Calculated properties

trigonal Ba3YSb2O9 (P-3m1, #164), neutral Ba monovacancy (site 1 of 2), 30-atom cell, from the pure elements by MACE-MPA-0 (machine-learned potential) -> formation energy 5.17 eV
hexagonal MoFeGa (P-62m, #189), neutral Mo monovacancy, 27-atom cell, from the pure elements by optPBE-vdW (remark: doubtful: it includes the strain energy of another functional's geometry) -> formation energy 1.57 eV
tetragonal Rb2CaMgSb2 (P-4m2, #115), neutral Sb monovacancy, 24-atom cell, from the pure elements by DFT (LDA) (remark: doubtful: it includes the strain energy of another functional's geometry) -> formation energy 3.17 eV
tetragonal Mg9In2Sn (P4/mmm, #123), neutral Mg monovacancy (site 4 of 4), 24-atom cell, from the pure elements by DFT (LDA) -> formation energy 0.80 eV
Ta2VRu5 (Pbam), neutral Ta-on-V antisite, 32-atom cell, from the pure elements by DFT (LDA) (remark: doubtful: it includes the strain energy of another functional's geometry) -> formation energy -0.35 eV
CaLa3Te4 (Cmmm), neutral Te vacancy (next to 2 Ca and 4 La), 32-atom cell, from the pure elements by hybrid DFT (HSE06) (remark: doubtful: it includes the strain energy of another functional's geometry) -> formation energy 4.29 eV
monoclinic ordered Sr0.75Ca0.25Rh2 (Cm, #8), neutral Rh monovacancy (site 2 of 4), 36-atom cell, from the pure elements by hybrid DFT (HSE06) (remark: doubtful: it includes the strain energy of another functional's geometry) -> formation energy 1.12 eV
trigonal In4GaAlN6 (P3, #143), neutral N self-interstitial, 36-atom cell, from the pure elements by DFT (r2SCAN) -> formation energy 3.26 eV
rhombohedral CuNi2TeO6 (R3, #146), neutral antisite Ni on the Te sublattice, 40-atom cell, from the pure elements by r²SCAN+rVV10 (remark: doubtful: the cells may be in different spin or electronic states, so their differences needn't come from the stated change) -> formation energy 1.55 eV
rhombohedral K5AuBi2 (R-3m, #166), neutral antisite K on the Au sublattice, 32-atom cell, from the pure elements by PET-OMat-S (machine-learned potential) -> formation energy 1.49 eV
Ti4CrPd3 (P4/mmm), neutral Pd vacancy (13-fold site), 32-atom cell, from the pure elements by MS0 (remark: doubtful: it includes the strain energy of another functional's geometry) -> formation energy 2.58 eV
monoclinic ordered InTe0.25Se0.5S0.25 (Pm, #6), neutral antisite In on the Te sublattice (site 1 of 2), 32-atom cell, from the pure elements by DFT (LDA) (remark: doubtful: it includes the strain energy of another functional's geometry) -> formation energy 1.89 eV
cubic CaAu7 (Fm-3m, #225), neutral Au monovacancy (next to 10 Au and 2 Ca), 32-atom cell, Au-rich by hybrid DFT (HSE06) (remark: doubtful: it includes the strain energy of another functional's geometry) -> formation energy 0.47 eV
tetragonal Pd12CuSb3 (P4/mmm, #123), neutral Pd monovacancy (site 1 of 5), 32-atom cell, from the pure elements by PET-MAD-S 1.6 (machine-learned potential) -> formation energy 1.51 eV
InGa2AlS6 (C2/c), neutral S vacancy (next to 1 Al, 1 Ga and 1 In), 40-atom cell, from the pure elements by hybrid DFT (HSE06) (remark: doubtful: it includes the strain energy of another functional's geometry) -> formation energy 2.21 eV
monoclinic MgSc5Se6 (C2/m, #12), neutral Se monovacancy (site 2 of 2), 36-atom cell, from the pure elements by hybrid DFT (HSE06) (remark: doubtful: it includes the strain energy of another functional's geometry) -> formation energy 3.56 eV
Cd4HgZnSe6 (P3m1), neutral Se interstitial, 48-atom cell, from the pure elements by AM05 (remark: doubtful: it includes the strain energy of another functional's geometry) -> formation energy 1.38 eV
tetragonal ordered Mg2.5Zn0.5Ga2 (P4/mmm, #123), neutral Ga monovacancy (site 2 of 2), 40-atom cell, from the pure elements by DFT (r2SCAN) -> formation energy 0.24 eV
PdSnSe4, neutral antisite Se on the Sn sublattice in a sheet, 36-atom cell, from the pure elements by r²SCAN+D3(BJ)-ATM+SOC (remark: doubtful: it includes the strain energy of another functional's geometry) -> formation energy 2.01 eV
tetragonal La2ScTe2S2 (I4/mmm, #139), neutral N interstitial, 35-atom cell, from the pure elements by PET-MAD-S 1.6 (machine-learned potential) -> formation energy -1.74 eV
tetragonal LaRhSn3 (I4mm, #107), neutral Sn monovacancy (9-fold site), 25-atom cell, from the pure elements by optB88-vdW (remark: doubtful: it includes the strain energy of another functional's geometry) -> formation energy 0.88 eV
Ir2Co2PtAl5 (C2/m), neutral Pt-on-Ir antisite, 30-atom cell, from the pure elements by DFT (PBEsol) (remark: doubtful: it relaxed to a cell whose proportions differ from the given one's by over 8%) -> formation energy -0.13 eV
tetragonal Mg2AgGeTe4 (I-42m, #121), neutral Ag monovacancy, 32-atom cell, from the pure elements by PET-MAD-S 1.6 (machine-learned potential) -> formation energy 0.07 eV
Sr2Pt4Ga3Bi (C222), neutral Bi-on-Ga antisite (5-fold site), 30-atom cell, from the pure elements by DFT (PBEsol) -> formation energy 1.01 eV
tetragonal PdTl2F5 (P4/mmm, #123), neutral F self-interstitial, 32-atom cell, from the pure elements by MS2 (remark: doubtful: it includes the strain energy of another functional's geometry) -> formation energy -2.04 eV
monoclinic ordered BaPt3Sn0.5Ge0.5 (C2/m, #12), neutral Pt monovacancy (site 1 of 2), 30-atom cell, from the pure elements by DFT (PBEsol) -> formation energy 0.73 eV
orthorhombic ordered ZnS0.5Se0.5 (Pmc21, #26), neutral Se monovacancy (site 2 of 2), 32-atom cell, from the pure elements by hybrid DFT (HSE06) (remark: doubtful: it includes the strain energy of another functional's geometry) -> formation energy 3.41 eV
BaFeRhP2 (I-4m2), neutral Rh-on-Fe antisite, 25-atom cell, from the pure elements by hybrid DFT (HSE06) (remark: doubtful: it includes the strain energy of another functional's geometry) -> formation energy -2.32 eV
monoclinic LiCrP2O7 (P21, #4), neutral Li monovacancy, 44-atom cell, from the pure elements by DFT (PBEsol) -> formation energy 3.70 eV
rhombohedral CsScS2 (R3m, #160), neutral S monovacancy (site 1 of 2), 28-atom cell, from the pure elements by DFT (PBEsol) -> formation energy 4.18 eV
orthorhombic ordered Mg0.75Cd0.25S0.5Se0.5 (Cmm2, #35), neutral Se monovacancy, 32-atom cell, from the pure elements by hybrid DFT (HSE06) -> formation energy 3.73 eV
trigonal CoCu2Al3 (P3m1, #156), neutral C interstitial, 54-atom cell, from the pure elements by r²SCAN+rVV10 -> formation energy 1.15 eV